Task: estimate the LDA result for IrTi$_2$ in Fd-3m.
Answer: average DOS within approximately ±0.4 eV of the Fermi level 1.274 states/eV per atom

Q: What does HSE06 give for Cr$_{10}$WRe in P-1 (+1% equibiaxial strain in (001))?
A: The average DOS within approximately ±0.4 eV of the Fermi level is 0.492 states/eV per atom, the strain energy E$_s$ is 4.178 meV/atom and the half-trace of the in-plane stress tensor (compression negative) is 5.466 GPa.

Task: estimate the TASK result for Fe$_2$As$_2$O$_7$ in P2$_1$/c.
Answer: average DOS within approximately ±0.4 eV of the Fermi level 0.183 states/eV per atom, spin polarization near the Fermi level -93.10 % and maximum atom-resolved spin moment 3.797 μB

Q: What does HSE06 give for MoNbHf$_4$Se$_6$Te$_6$ in P1?
A: The average DOS within approximately ±0.4 eV of the Fermi level is 0.184 states/eV per atom, the spin polarization near the Fermi level is 19.02 % and the maximum atom-resolved spin moment is 1.252 μB.

Q: What does r2SCAN-L give for WTi in P4/mmm?
A: The average DOS within approximately ±0.4 eV of the Fermi level is 1.538 states/eV per atom.

Q: What does HSE06 give for Al$_3$AgTi$_2$ in P6$_3$/mmc?
A: The average DOS within approximately ±0.4 eV of the Fermi level is 0.354 states/eV per atom, the spin polarization near the Fermi level is -36.20 % and the maximum atom-resolved spin moment is 0.719 μB.

Task: estimate the OFR2 result for SnPt4S7Se3 in P3m1 (at 3 GPa).
Answer: average DOS within approximately ±0.4 eV of the Fermi level 0.130 states/eV per atom

Task: estimate the PBEsol result for Y3Li4Ge4 in Immm (on the lattice of Y3Cu4Ge4).
Answer: average DOS within approximately ±0.4 eV of the Fermi level 0.236 states/eV per atom

Q: What does vdW-DF-cx give for Ti4ZnRh in P4/nmm (at 8 GPa)?
A: The average DOS within approximately ±0.4 eV of the Fermi level is 0.705 states/eV per atom.

Q: What does r2SCAN give for Sn$_6$NiCo$_5$ in Cmmm (lattice parameters set to Co$_5$NiAl$_6$ values)?
A: The average DOS within approximately ±0.4 eV of the Fermi level is 0.566 states/eV per atom.

Task: estimate the PBEsol result for Al$_6$Ni$_4$CoIr in I4mm.
Answer: average DOS within approximately ±0.4 eV of the Fermi level 0.492 states/eV per atom, Hill-averaged shear modulus G$_H$ 81.61 GPa, Young's modulus (Voigt–Reuss–Hill average) 213.7 GPa, C11 326.7 GPa, C12 73.94 GPa and C13 157.9 GPa

Q: What does r2SCAN+SOC give for Ta$_4$Sn$_4$TeSe$_3$ in I4mm (+2% equibiaxial strain in (001))?
A: The average DOS within approximately ±0.4 eV of the Fermi level is 0.389 states/eV per atom.

Q: What does PBEsol give for InB$_5$P$_3$As$_3$ in Cm?
A: The average DOS within approximately ±0.4 eV of the Fermi level is 0.119 states/eV per atom.

Q: What does HISS give for VCo3 in P63/mmc (-3% biaxial strain in the (0001) plane) (remark: doubtful: the average over energy may be far from the value at the Fermi level itself, and can even change the other way)?
A: The average DOS within approximately ±0.4 eV of the Fermi level is 0.286 states/eV per atom.

Q: What does r2SCAN give for TlAlZn$_6$La$_8$ in Fmm2?
A: The average DOS within approximately ±0.4 eV of the Fermi level is 1.006 states/eV per atom.

Task: estimate the BEEF-vdW result for SnY$_4$PTe$_2$ in Imma.
Answer: average DOS within approximately ±0.4 eV of the Fermi level 0.294 states/eV per atom